DFT results

crystal & space group & system & theory & result \\
\hline
YRh4P3 & P4/mmm & - & DFT-r2SCAN & electronic density of states near the Fermi level (within about 0.2 eV) 0.421 states/eV per atom \\
Ta2Mo2CN & Imm2 & - & DFT-PBEsol & electronic density of states near the Fermi level (within about 0.2 eV) 0.457 states/eV per atom; G_VRH 160.2 GPa; Hill-averaged Young's modulus 404.7 GPa; Drude plasma energy ħω_p averaged over directions 4.241 eV; bulk resistivity × MFP, directional mean 12.13 10⁻¹⁶ Ω m²; VRH Poisson's ratio 0.264 \\
In₃CuLa₄ & Pmm2, #25 & ε_[010] = +1%, uniaxial & DFT-r2SCAN & electronic density of states near the Fermi level (within about 0.2 eV) 0.818 states/eV per atom; E_strain 0.308 meV/atom; uniaxial stress (tension positive) 0.395 GPa \\
NiSbO₂ & C222₁, #20 & - & DFT (LDA) & electronic density of states near the Fermi level (within about 0.2 eV) 0.262 states/eV per atom; spin polarization around the Fermi energy -90.42 %; maximum local spin moment 0.858 μ_B \\
TaZrWMo & P4mm & - & DFT-HSE06 & electronic density of states near the Fermi level (within about 0.2 eV) 0.979 states/eV per atom; average electron speed at the Fermi level 5.602 10⁵ m/s \\
IrSrGe₂ & R-3m, #166 & - & r2SCAN+rVV10 & electronic density of states near the Fermi level (within about 0.2 eV) 0.554 states/eV per atom; average electron speed at the Fermi level 4.274 10⁵ m/s \\
Ta₃Si & I4/mmm, #139 & in the unit cell of Zr₃Si & DFT-PBEsol & electronic density of states near the Fermi level (within about 0.2 eV) 1.356 states/eV per atom; average electron speed at the Fermi level 2.222 10⁵ m/s; Drude plasma energy ħω_p averaged over directions 3.937 eV; bare in-plane plasma frequency ωp,ab 4.200 eV; intraband plasma frequency ωp (E ∥ c) 3.350 eV; bulk resistivity × MFP, directional mean 10.03 10⁻¹⁶ Ω m² \\
Pd₅CuTi₂ & I4/mmm, #139 & -3.6% (001) biaxial strain & DFT (LDA) & electronic density of states near the Fermi level (within about 0.2 eV) 1.239 states/eV per atom; spin polarization around the Fermi energy 21.57 %; maximum local spin moment 0.223 μ_B \\
Pt₃Ru₅ & Amm2, #38 & - & DFT-HSE06 & electronic density of states near the Fermi level (within about 0.2 eV) 0.914 states/eV per atom \\
CuMoZr₂ & P4/mmm, #123 & - & DFT (LDA) & electronic density of states near the Fermi level (within about 0.2 eV) 0.850 states/eV per atom; average electron speed at the Fermi level 3.715 10⁵ m/s \\
AlZn3 & R-3m & +3% biaxial strain in the (0001) plane, other dimensions held & r2SCAN-L & electronic density of states near the Fermi level (within about 0.2 eV) 0.297 states/eV per atom; average electron speed at the Fermi level 13.65 10⁵ m/s; half-trace of the in-plane stress tensor (compression negative) 4.767 GPa \\
NbYP₂ & R-3m, #166 & - & DFT-HSE06 & electronic density of states near the Fermi level (within about 0.2 eV) 0.291 states/eV per atom; average electron speed at the Fermi level 5.308 10⁵ m/s \\